Calculated properties

Crystal & Symmetry & Functional & Result \\
\hline
Ni$_5$Sc$_4$Y & P4/mmm & r²SCAN & spectral width of the hyperbolic regime 0.00 eV; average interband dielectric loss factor ε″ over the 800–2500 nm band 21 \\
KBi & P21/c & r2SCAN+rVV10 & occupation n_3p per K atom 6.0; centre of gravity of the occupied K 3p states with respect to the top of the valence band -14.90 eV; occupation n_6s per Bi atom 1.8; centre of gravity of the occupied Bi 6s states with respect to the top of the valence band -10.29 eV; occupation n_6p per Bi atom 3.8; centre of gravity of the occupied Bi 6p states with respect to the top of the valence band -1.67 eV \\